Calculated properties

compound, symmetry, theory, result, experiment
Ac₂AsO₄N₃, P1̄, r2SCAN+rVV10, density 5.71 g/cm³; energy above competing phases 103 meV/atom; cohesive energy 5.71 eV/atom, -
thallium niobium oxide (TlNbO₄), C2/c, DFT-r2SCAN, density 8.04 g/cm³; cohesive energy 5.30 eV/atom, -
TiLiSiAs, P4/nmm, DFT-r2SCAN, density 4.37 g/cm³; energy above competing phases 61 meV/atom; cohesive energy 4.16 eV/atom; states at Fermi level 0.25 per eV per atom, -
aluminum oxide (Al₂O₃), Cmc2₁, DFT-r2SCAN, density 3.77 g/cm³; energy above competing phases 37 meV/atom; cohesive energy 6.41 eV/atom, "Al2O3 (phase not stated): density = 3.96 g/cm³ (298 K, fiber), cohesive energy = 730 kcal/mol"
Cr2(CN2)3, R-3c, DFT-r2SCAN, density 3.05 g/cm³; energy above competing phases 51 meV/atom; cohesive energy 5.59 eV/atom, -
BaAsH, Cmcm, DFT-r2SCAN, density 5.01 g/cm³; energy above competing phases 35 meV/atom; cohesive energy 3.25 eV/atom; states at Fermi level 0.20 per eV per atom, -
magnesium rhodium hydride (Mg₂RhH₆), Fm3̄m, DFT-r2SCAN, density 3.67 g/cm³; energy above competing phases 72 meV/atom; cohesive energy 2.81 eV/atom; states at Fermi level 0.22 per eV per atom, -
WMo3C4, P-6m2, DFT-r2SCAN, density 10.41 g/cm³; energy above competing phases 2 meV/atom; states at Fermi level 0.18 per eV per atom, -
Ac2CoRhO6, R-3, r2SCAN+U, density 9.20 g/cm³; energy above competing phases -18 meV/atom; states at Fermi level 0.61 per eV per atom, -
calcium gallium nitride (Ca₂GaN), Cmcm, r2SCAN+rVV10, density 3.39 g/cm³; energy above competing phases 56 meV/atom; cohesive energy 3.86 eV/atom; states at Fermi level 0.31 per eV per atom, -
Li8ZrO6, R-3, DFT-r2SCAN, density 3.04 g/cm³; energy above competing phases -2 meV/atom; cohesive energy 4.74 eV/atom, density = 2.99 g/cm³
intermetallic NbMo₅, P3̄m1, DFT-r2SCAN, density 9.93 g/cm³; energy above competing phases 2 meV/atom; cohesive energy 5.82 eV/atom; states at Fermi level 0.50 per eV per atom, -
magnesium ruthenium germanide (MgRuGe), I4mm, DFT-r2SCAN, density 7.22 g/cm³; energy above competing phases 44 meV/atom; cohesive energy 4.29 eV/atom; states at Fermi level 0.10 per eV per atom, -
CuIn5Te8, P-42m, r2SCAN+rVV10, density 5.76 g/cm³; cohesive energy 3.07 eV/atom, -
Th₂PoO₆, Imm2, DFT-r2SCAN, density 9.85 g/cm³; cohesive energy 6.58 eV/atom, -
lithium rhenium oxide (LiReO₄), P2/c, DFT-r2SCAN, density 6.48 g/cm³; energy above competing phases 47 meV/atom; cohesive energy 5.36 eV/atom, LiReO4 (phase not stated): density = 4.61 g/cm³
calcium rhodium germanide (CaRhGe₂), Cmcm, DFT-r2SCAN, density 6.04 g/cm³; energy above competing phases 62 meV/atom; cohesive energy 4.51 eV/atom; states at Fermi level 0.42 per eV per atom, -
CaAu2, P6/mmm, r2SCAN+rVV10, density 10.91 g/cm³; energy above competing phases 20 meV/atom; cohesive energy 3.98 eV/atom; states at Fermi level 0.31 per eV per atom, -
Os₂NaO₅Cl₂, I4/mmm, DFT-r2SCAN, density 5.87 g/cm³; energy above competing phases 111 meV/atom; cohesive energy 4.53 eV/atom; states at Fermi level 0.61 per eV per atom, -
cadmium indium aluminum telluride (CdInAlTe₄), I4̄, r2SCAN+rVV10, density 5.40 g/cm³; energy above competing phases -3 meV/atom; cohesive energy 3.05 eV/atom, -
calcium zinc bismuth arsenide (Ca₂ZnBiAs), Cmc2₁, DFT-r2SCAN, density 5.32 g/cm³; energy above competing phases 22 meV/atom; cohesive energy 3.11 eV/atom, -
Zn₂Na₂TeO₆, C222₁, DFT-r2SCAN, density 4.98 g/cm³; energy above competing phases 10 meV/atom; cohesive energy 3.81 eV/atom, -
lithium beryllium hydride (LiBeH₃), C2, DFT-r2SCAN, density 0.69 g/cm³; energy above competing phases 12 meV/atom, -
AgSnSb3Te3, R3m, DFT (LDA), density 7.33 g/cm³; states at Fermi level 0.22 per eV per atom, -
rubidium zinc titanium oxide (Rb₂ZnTiO₄), C222₁, DFT-r2SCAN, density 4.11 g/cm³; energy above competing phases 12 meV/atom; cohesive energy 4.74 eV/atom, -
K3Nb3O6(BO3)2, P31m, r2SCAN+rVV10, density 3.85 g/cm³; energy above competing phases 4 meV/atom; cohesive energy 6.28 eV/atom, -
cesium tin phosphide (Cs₂SnP₂), Ibam, r2SCAN+rVV10, density 4.05 g/cm³; cohesive energy 2.95 eV/atom, -
intermetallic LaPd₃Be, Pm3̄m, DFT-PBEsol, density 9.12 g/cm³; states at Fermi level 0.86 per eV per atom, -
strontium iridium nitride (SrIrN), P4/mmm, r2SCAN+rVV10, density 8.70 g/cm³; energy above competing phases -116 meV/atom; cohesive energy 5.49 eV/atom; states at Fermi level 0.25 per eV per atom, -
thallium mercury bromide (Tl₂HgBr₄), P2₁, r2SCAN+rVV10, density 6.52 g/cm³; energy above competing phases 36 meV/atom; cohesive energy 2.39 eV/atom, -
potassium gallium aluminum telluride (K₂GaAlTe₄), I4̄2m, r2SCAN+rVV10, density 4.50 g/cm³; energy above competing phases 1 meV/atom; cohesive energy 3.22 eV/atom, -
Sr2PdSiC6, R3m, DFT-PBEsol, density 4.34 g/cm³; states at Fermi level 0.38 per eV per atom, -